DFT results

- AlH2P3O10 [P21/c]: r²SCAN single-crystal elastic constant C11 107 GPa, single-crystal elastic constant C12 29.4 GPa, single-crystal elastic constant C13 8.8 GPa, single-crystal elastic constant C22 116 GPa, single-crystal elastic constant C23 16.6 GPa, single-crystal elastic constant C33 84.1 GPa
- MgCl2·2H2O [C2/m]: r2SCAN+rVV10 single-crystal elastic constant C11 33.3 GPa, single-crystal elastic constant C12 23.6 GPa, single-crystal elastic constant C13 19.0 GPa, single-crystal elastic constant C22 55.2 GPa, single-crystal elastic constant C23 24.9 GPa, single-crystal elastic constant C33 61.1 GPa
- Tl2Ge2S5 [C2/c]: r2SCAN+rVV10 single-crystal elastic constant C46 1.7 GPa
- HfTe4Cl6 [P-1]: r2SCAN+rVV10 single-crystal elastic constant C45 -1.5 GPa, single-crystal elastic constant C46 0.3 GPa, single-crystal elastic constant C56 -0.8 GPa
- CaZrPt2As2 [P63/mmc]: r²SCAN single-crystal elastic constant C11 205 GPa, single-crystal elastic constant C12 159 GPa, single-crystal elastic constant C13 56.1 GPa, single-crystal elastic constant C33 119 GPa, single-crystal elastic constant C44 41.3 GPa
- CaAg4P2 [R-3m]: r²SCAN single-crystal elastic constant C11 132 GPa, single-crystal elastic constant C12 78.2 GPa, single-crystal elastic constant C13 45.1 GPa, single-crystal elastic constant C33 98.7 GPa, single-crystal elastic constant C44 22.1 GPa, single-crystal elastic constant C14 13.7 GPa
- V2O3F [Cmcm]: r2SCAN+U single-crystal elastic constant C44 72.6 GPa, single-crystal elastic constant C55 75.1 GPa, single-crystal elastic constant C66 34.3 GPa
- Ba2Tb2Cu2Ti2O11 [P4/mmm]: r²SCAN single-crystal elastic constant C11 322 GPa, single-crystal elastic constant C12 125 GPa, single-crystal elastic constant C13 79.9 GPa, single-crystal elastic constant C33 178 GPa, single-crystal elastic constant C44 67.5 GPa, single-crystal elastic constant C66 115 GPa
- Y2ZrCu [P4/mmm]: r²SCAN single-crystal elastic constant C11 119 GPa, single-crystal elastic constant C12 26.7 GPa, single-crystal elastic constant C13 50.3 GPa, single-crystal elastic constant C33 92.8 GPa, single-crystal elastic constant C44 44.9 GPa, single-crystal elastic constant C66 20.7 GPa
- Ce2SiO4Se [Pbcm]: r2SCAN+U single-crystal elastic constant C11 201 GPa, single-crystal elastic constant C12 76.9 GPa, single-crystal elastic constant C13 54.0 GPa, single-crystal elastic constant C22 173 GPa, single-crystal elastic constant C23 66.2 GPa, single-crystal elastic constant C33 184 GPa
- CaMnSn [P4/nmm]: r²SCAN single-crystal elastic constant C11 103 GPa, single-crystal elastic constant C12 11.6 GPa, single-crystal elastic constant C13 31.6 GPa, single-crystal elastic constant C33 80.5 GPa, single-crystal elastic constant C44 33.7 GPa, single-crystal elastic constant C66 35.2 GPa
- Mg2MnO2(BO3) [Pbam]: r2SCAN+U single-crystal elastic constant C11 333 GPa, single-crystal elastic constant C12 111 GPa, single-crystal elastic constant C13 83.9 GPa, single-crystal elastic constant C22 307 GPa, single-crystal elastic constant C23 74.6 GPa, single-crystal elastic constant C33 319 GPa
- Mn2CoGe [Imm2]: r²SCAN single-crystal elastic constant C44 51.7 GPa, single-crystal elastic constant C55 76.6 GPa, single-crystal elastic constant C66 106 GPa
- Ba3CuRu2O9 [C2/m]: r²SCAN single-crystal elastic constant C46 -12.3 GPa
- BaMo2(P2O7)2 [C2/c]: r2SCAN+U single-crystal elastic constant C44 26.4 GPa, single-crystal elastic constant C55 64.0 GPa, single-crystal elastic constant C66 43.3 GPa, single-crystal elastic constant C15 -3.3 GPa, single-crystal elastic constant C25 16.0 GPa, single-crystal elastic constant C35 21.0 GPa
- Ca2Cu3AgAl4 [P-4m2]: r²SCAN single-crystal elastic constant C11 108 GPa, single-crystal elastic constant C12 50.4 GPa, single-crystal elastic constant C13 65.5 GPa, single-crystal elastic constant C33 106 GPa, single-crystal elastic constant C44 33.9 GPa, single-crystal elastic constant C66 35.5 GPa
- Y3Rh9Ga3Si2 [P-62m]: r²SCAN single-crystal elastic constant C11 264 GPa, single-crystal elastic constant C12 110 GPa, single-crystal elastic constant C13 147 GPa, single-crystal elastic constant C33 202 GPa, single-crystal elastic constant C44 71.7 GPa
- PdZrF6 [R-3]: r²SCAN single-crystal elastic constant C11 28.3 GPa, single-crystal elastic constant C12 -10.7 GPa, single-crystal elastic constant C13 13.9 GPa, single-crystal elastic constant C33 48.0 GPa, single-crystal elastic constant C44 31.1 GPa, single-crystal elastic constant C14 -15.6 GPa
- La3AsS6 [Cmc21]: r2SCAN+rVV10 single-crystal elastic constant C11 93.4 GPa, single-crystal elastic constant C12 36.3 GPa, single-crystal elastic constant C13 27.2 GPa, single-crystal elastic constant C22 85.3 GPa, single-crystal elastic constant C23 27.2 GPa, single-crystal elastic constant C33 67.8 GPa
- La2Zr2O5S2 [I4/mmm]: r²SCAN single-crystal elastic constant C11 228 GPa, single-crystal elastic constant C12 74.4 GPa, single-crystal elastic constant C13 91.1 GPa, single-crystal elastic constant C33 183 GPa, single-crystal elastic constant C44 34.8 GPa, single-crystal elastic constant C66 85.9 GPa
- Sc3ZnGa3Ge2 [P-62m]: r²SCAN single-crystal elastic constant C11 150 GPa, single-crystal elastic constant C12 69.9 GPa, single-crystal elastic constant C13 55.2 GPa, single-crystal elastic constant C33 163 GPa, single-crystal elastic constant C44 46.7 GPa
- Hg4CdAs2I4 [P21]: r2SCAN+rVV10 single-crystal elastic constant C46 -0.1 GPa
- Ti4Ni2Ga5 [P2/m]: r²SCAN single-crystal elastic constant C44 83.3 GPa, single-crystal elastic constant C55 75.5 GPa, single-crystal elastic constant C66 89.3 GPa, single-crystal elastic constant C15 -7.6 GPa, single-crystal elastic constant C25 5.4 GPa, single-crystal elastic constant C35 -0.4 GPa
- Zn4B2S6O25 [P-3]: r²SCAN single-crystal elastic constant C15 -0.5 GPa
- CoAl2O4 [P3m1]: r2SCAN+U single-crystal elastic constant C11 372 GPa, single-crystal elastic constant C12 140 GPa, single-crystal elastic constant C13 119 GPa, single-crystal elastic constant C33 396 GPa, single-crystal elastic constant C44 86.3 GPa, single-crystal elastic constant C14 -34.5 GPa
- Hf4PdZn [Cmmm]: r²SCAN single-crystal elastic constant C44 76.7 GPa, single-crystal elastic constant C55 72.2 GPa, single-crystal elastic constant C66 76.1 GPa
- CaB5O7F3 [Cmc21]: r²SCAN single-crystal elastic constant C44 23.0 GPa, single-crystal elastic constant C55 94.8 GPa, single-crystal elastic constant C66 17.0 GPa
- Ta5Ni4As4 [I4/m]: r²SCAN single-crystal elastic constant C11 310 GPa, single-crystal elastic constant C12 161 GPa, single-crystal elastic constant C13 162 GPa, single-crystal elastic constant C33 318 GPa, single-crystal elastic constant C44 104 GPa, single-crystal elastic constant C66 93.0 GPa
- Zr2Ru5Si3 [Cmc21]: r²SCAN single-crystal elastic constant C11 308 GPa, single-crystal elastic constant C12 168 GPa, single-crystal elastic constant C13 190 GPa, single-crystal elastic constant C22 358 GPa, single-crystal elastic constant C23 178 GPa, single-crystal elastic constant C33 297 GPa
- MnPt5P [P4/mmm]: r²SCAN single-crystal elastic constant C11 317 GPa, single-crystal elastic constant C12 217 GPa, single-crystal elastic constant C13 162 GPa, single-crystal elastic constant C33 335 GPa, single-crystal elastic constant C44 66.3 GPa, single-crystal elastic constant C66 136 GPa
- Sr2Pd2Al [Fdd2]: r²SCAN single-crystal elastic constant C11 79.3 GPa, single-crystal elastic constant C12 45.2 GPa, single-crystal elastic constant C13 35.6 GPa, single-crystal elastic constant C22 92.0 GPa, single-crystal elastic constant C23 38.9 GPa, single-crystal elastic constant C33 78.6 GPa
- Sr2CaCu3O6 [P4/mmm]: r²SCAN single-crystal elastic constant C11 222 GPa, single-crystal elastic constant C12 75.9 GPa, single-crystal elastic constant C13 45.1 GPa, single-crystal elastic constant C33 154 GPa, single-crystal elastic constant C44 23.9 GPa, single-crystal elastic constant C66 77.0 GPa